DFT results

With HSE12s, we obtain for a film, in (100) orientation, of Ni$_{2}$PdCoFe$_{2}$ (approximately 11 Å thick, indexed in the ordered unit cell, with Mn on the outermost Ni sites) a calculated energy gap of 0.0 eV.
Calculations on a neutral vacant Au site (VAu) (site 4 of 5) in tetragonal CuAg$_{3}$Au$_{12}$ in P4/mmm, #123 (supercell of 32 atoms) with r2SCAN+SOC yield a mean density of states in a window of roughly ±0.4 eV centred on E$_{F}$ of 0.291 states/eV per atom.
Calculations on Cd incorporated on the Cu sublattice (CdCu) in stannite SnHgCu$_{2}$Se$_{4}$ (1 in every 8 substituted) with SOGGA (remark: doubtful: it includes the strain energy of another functional's geometry) yield an energy of substitution of -0.1 eV.
Calculations on tetragonal MoZr$_{2}$Ge$_{2}$ in P4/mbm, #127 with v2-sregTM yield a mean density of states in a window of roughly ±0.4 eV centred on E$_{F}$ of 0.379 states/eV per atom.
Calculations on Y incorporated on the Ca sublattice (YCa) in tetragonal CoCa$_{2}$Si$_{2}$O$_{7}$ in P$\bar{4}$2$_{1}$m, #113 (1 in every 8 substituted) with PBEsol yield an energy of substitution of -0.2 eV.
Calculations on a neutral vacant Al site (VAl) (12-fold site) in tetragonal Al$_{5}$RhY in P4/mmm, #123 (supercell of 56 atoms) with HSE06 yield a mean density of states in a window of roughly ±0.4 eV centred on E$_{F}$ of 0.235 states/eV per atom.
Calculations on Zn incorporated on the Ag sublattice (ZnAg) in tetragonal AgCr$_{2}$S$_{4}$ in I4$_{1}$/amd, #141 (1 in every 4 substituted) with rMS-RPBEl yield a mean density of states in a window of roughly ±0.4 eV centred on E$_{F}$ of 0.339 states/eV per atom, a degree of spin polarisation around E$_{F}$ of 68.79 %, a net μ$_{spin}$ per cell of 21.23 μB and a highest spin magnetic moment among all atomic sites of 2.888 μB.
Calculations on rhombohedral ordered In$_{0.2}$Ga$_{0.8}$P$_{0.2}$As$_{0.8}$ in R3m, #160 with PBEsol yield a heat of formation of -0.3 eV atom⁻¹.
Calculations on Ni incorporated on the Fe sublattice (NiFe) (12-fold site) in tetragonal GaFe$_{5}$P in P4/mmm, #123 (1 in every 20 substituted) with r2SCAN yield an energy of substitution of -0.1 eV.
Calculations on the (010) surface of MgAuBiTe3 in P21/m (8.8 Å film) with HSE12s yield a valence band maximum below the vacuum level of 5.6 eV.
Calculations on a neutral Zn antisite on the Te site (ZnTe) in trigonal zinc telluride in P$\bar{3}$m1, #164 (in the zinc-rich limit, using a cell of 36 atoms) with r2SCAN+D4 yield an energy of formation of 2.6 eV.
Calculations on a neutral nickel-on-sulfur antisite (next to 1 Co, 1 Cu and 2 Ni) in CuCoNiS4 in Imma (28-atom cell) with r2SCAN yield a mean density of states in a window of roughly ±0.4 eV centred on E$_{F}$ of 0.319 states/eV per atom.